DFT results

Task: estimate the HSE06 result for RbAg2PSe4 (space group I222, No. 23).
Answer: calculated band gap 1.30 eV